{"compound": "M′-type NdTaO4", "method": "r2SCAN", "B0 [GPa]": 159}
{"compound": "ScSiSe", "space_group": "P4/nmm", "method": "r2SCAN+rVV10", "cell volume per atom [Å³/atom]": 18.6}
{"compound": "TbNiGe", "space_group": "Pnma", "system": "(101) surface", "method": "r2SCAN", "remark": "on (101), nearest to Ni and Tb", "CH4 dissociated-state energy with the fragments next to each other (r2SCAN meta-GGA) [eV]": 0.18}
{"compound": "RbHf2Ti3C4O2", "space_group": "P-3m1", "method": "r2SCAN", "formation enthalpy [eV per atom]": -1.57}
{"compound": "Cu2ReCl6", "space_group": "P321", "method": "r2SCAN+rVV10", "G [GPa]": 11, "Young modulus [GPa]": 30}
{"compound": "SrHfSe3", "space_group": "Pnma", "method": "HSE06+D3", "net spin moment [μB per atom]": 0.00}
{"compound": "Pt3AgSn4", "space_group": "P-3m1", "system": "(0001) face", "method": "r2SCAN", "work function φ [eV]": 3.67}
{"compound": "Ag3InF6", "space_group": "R-3", "method": "r2SCAN+rVV10", "G [GPa]": 11, "Young modulus [GPa]": 29}
{"compound": "Sr4PdSe3", "space_group": "R-3m", "method": "HSE06", "calculated direct gap Eg^dir [eV]": 1.30, "calculated energy gap including spin-orbit interaction [eV]": 1.18}
{"compound": "TaW2Pd", "space_group": "P42/mmc", "method": "r2SCAN", "formation enthalpy [eV per atom]": 0.12}
{"compound": "Ir2PbSn3Ge2", "space_group": "P21/c", "method": "r2SCAN", "B0 [GPa]": 78}
{"compound": "Cr3B5", "space_group": "P-62m", "method": "r2SCAN, with faces that a learned potential relaxed and DFT didn't", "E_f (5 nm NP, from slabs relaxed by MLIP, not DFT) [eV per atom]": -0.129}
{"compound": "ordered Zr0.5Ti0.5N", "space_group": "P63/mmc", "method": "r2SCAN", "G [GPa]": 169, "Young modulus [GPa]": 418}
{"compound": "Sc3Te4", "space_group": "I-43m", "method": "r2SCAN", "ρ_calc [g/cm^3]": 5.30, "energy relative to competing phases [meV atom⁻¹]": 48, "atomisation energy per atom [eV per atom]": 4.43, "D(EF) [per eV per atom]": 0.50}
{"compound": "ScSb2Te2", "space_group": "R-3m", "method": "r2SCAN+rVV10", "net spin moment [μB per atom]": 0.00}
{"compound": "GaI", "space_group": "Cmcm", "method": "HSE06+D3", "formation enthalpy [eV per atom]": -0.34}